Simulation summary

crystal	space group	system	functional	remark	result
Au12Zn3Al	P4/mmm	-	r2SCAN	-	average Bader charge of Au -0.31 e; average Bader charge of Zn 0.69 e; average Bader charge of Al 1.68 e
Ge2SiAs3	C2/m, no. 12	-	r2SCAN+rVV10	-	average Bader charge of Ge 0.27 e; average Bader charge of Si 0.89 e; average Bader charge of As -0.48 e
rubidium indium diphosphate	P2_1/c, no. 14	-	HSE06	-	calculated minimum direct band gap 6.06 eV; calculated band gap in the presence of spin-orbit coupling 6.01 eV
FeRh4Al3	P4/mmm, no. 123	-	r2SCAN	-	electron occupation of the 3d subshell per iron atom 6.4; band center ε_3d − EF of occupied Fe states -4.15 eV; electron occupation of the 4d subshell per rhodium atom 8.5; band center ε_4d − EF of occupied Rh states -3.39 eV; electron occupation of the 3p subshell per aluminum atom 2.1; band center ε_3p − EF of occupied Al states -4.56 eV
Y3Mg3CuZnGa	P-6, no. 174	-	r2SCAN	-	L* 84; a* (CIELAB colour) -6; b* coordinate in CIELAB colour space 8; C* (CIELAB color) 9
Ac2AlRhO6	Fm-3m, no. 225	-	r2SCAN + SOC	-	r2SCAN-calculated gap including spin-orbit effects 1.56 eV
costibite cobalt sulfoantimonide	Pmn2_1, no. 31	-	r2SCAN	-	mean Bader basin volume V_Bader of Co 11.4 Å^3; mean Bader basin volume V_Bader of Sb 20.6 Å^3; mean Bader basin volume V_Bader of S 19.1 Å^3
NbFeB3	Cmcm, no. 63	-	r2SCAN	-	largest magnetic moment from the spin density integrated over an atomic sphere 1.82 μB
CaCuAu	C2/m, no. 12	-	r2SCAN	-	volume 20.1 A^3/atom
YPtAl	P21/m	-	r2SCAN	-	ρλ product along the least favorable axis 47.3 ×10⁻¹⁶ Ω m²
Bi2CuSbO6	P2_1/c, no. 14	Sb-121 Moessbauer spectrometry	r2SCAN	-	chemical isomer shift of antimony with respect to InSb 7.30 mm/s; antimony nuclear quadrupole coupling e²Qq -4.20 mm/s; Sb-site Vzz 9.57 ×10²¹ V/m²; ηQ(Sb) 0.34
Tb2Te4O11	C2/c, no. 15	-	r2SCAN	-	energy offset between the first and second valence bands 0.18 eV
C24H20N6O2	P-1, no. 2	-	r2SCAN+rVV10	-	ΔHf -0.05 eV/atom
BaAgAuSb2	P4/nmm, no. 129	-	r2SCAN+rVV10	-	volume 26.6 A^3/atom
Ti5Rh2In4	Pbam, no. 55	-	r2SCAN	-	absorption cross section per unit volume of a small sphere in water from 400 to 700 nm 15 μm²/μm³; absorption cross section per unit volume of a small sphere in water from 700 to 1350 nm 4.5 μm²/μm³
RbPb2BiCl8	P2/m, no. 10	-	HSE06	-	calculated E_gap 3.63 eV
bismuth iron oxide	C2/c, no. 15	-	r2SCAN+U	-	electron DOS effective mass 3.4 m_0; effective density of states at the conduction band edge at 300 K 1.6e+20 cm^-3; energy distance to the next-lowest conduction band with the same spin orientation 0.01 eV; energy of the opposite-spin conduction band minimum above the CBM 0.06 eV; mh 2.0 m_0; hole DOS mass mdh 5.1 m_0
Rb2NiVS4	Fddd, no. 70	-	HSE06	-	calculated E_gap 1.90 eV
Pd4InGe	Pnma, no. 62	-	r2SCAN	-	ΔHf -0.51 eV/atom
ZrRhPt	P6_3/mmc, no. 194	-	r2SCAN	metallic, and in good metals electrons carry most of the heat	electronic thermal conductivity from the Wiedemann–Franz law at 300 K 19 W m⁻¹ K⁻¹; K/μ 4.50; longitudinal sound velocity 4.57 km/s; transverse acoustic velocity 1.89 km/s; mean sound velocity vm 2.14 km/s; ΘD 250 K; glass limit of κ_lat 0.72 W m⁻¹ K⁻¹
CoPdSe4	P21/c	-	r2SCAN	-	average Bader charge of Co 0.61 e; average Bader charge of Pd 0.24 e; average Bader charge of Se -0.21 e
Ti8PtAg3	P4/mmm	-	r2SCAN	-	L* 82; a* (CIELAB colour) -2; b* coordinate in CIELAB colour space 1; C* (CIELAB color) 2
Y9Mg3C2	P-3m1, no. 164	-	r2SCAN	-	slope of ln(magnetic moment) vs. ln(volume) 0.39; incompressibility K 53.9 GPa
SnTe2	Pbca	119Sn Mössbauer spectrum	r2SCAN+rVV10	-	isomeric shift of Sn referred to CaSnO3 or SnO2 3.64 mm/s; Sn quadrupole splitting -0.03 mm/s; Sn-site Vzz 0.34 ×10²¹ V/m²; ηQ(Sn) 0.40
Zr4FeRh3	P4/mmm, no. 123	-	r2SCAN	-	electron occupation of the 4d subshell per zirconium atom 3.0; band center ε_4d − EF of occupied Zr states -2.77 eV; electron occupation of the 3d subshell per iron atom 6.9; band center ε_3d − EF of occupied Fe states -1.88 eV; electron occupation of the 4d subshell per rhodium atom 8.3; band center ε_4d − EF of occupied Rh states -3.26 eV
Pb3Zn3PoO6(PO4)2	P321, no. 150	-	r2SCAN	-	hull distance 5 meV/atom; cohesive energy 4.41 eV/atom; crystal density 6.73 g/cm^3; formation enthalpy with spin-orbit coupling -1.656 eV/atom
Au6InGa	P4/mmm	-	r2SCAN	-	bulk modulus B 130 GPa
C20H28MgNa2O26	C2/m, no. 12	-	r2SCAN+rVV10	-	mean Bader basin volume V_Bader of Na 8.8 Å^3; mean Bader basin volume V_Bader of Mg 4.6 Å^3; mean Bader basin volume V_Bader of H 2.2 Å^3; mean Bader basin volume V_Bader of C 7.6 Å^3; mean Bader basin volume V_Bader of O 17.6 Å^3
ZrTaMn2Ir2Al2	P-4m2, no. 115	-	r2SCAN	-	spectral position of the reflectivity minimum 430 nm; reflectivity at the bottom of the spectral dip 42 %
SrPdAl6	P4/mmm, no. 123	-	r2SCAN	-	ε2 at 3 eV excluding the intraband (Drude) term 17; ε2 at 5 eV excluding the intraband (Drude) term 4.5
3R-calcium disilicide	R-3m, no. 166	-	r2SCAN	-	bare Drude plasma energy 2.11 eV; minimum Drude plasma frequency over polarization directions 1.86 eV; lowest plasmon energy 0.65 eV; interband transition threshold 0.74 eV; extent of the optically clear region above the plasmon energy 0.09 eV; solar absorptance of an opaque sample 62 %
Na2Tl3RhF9	P-3m1, no. 164	-	r2SCAN shifted to the HSE06 gap	-	ordinary index no at 589 nm (E ⊥ c) 1.52; refractive index for 589 nm light polarised parallel to the c-axis 1.62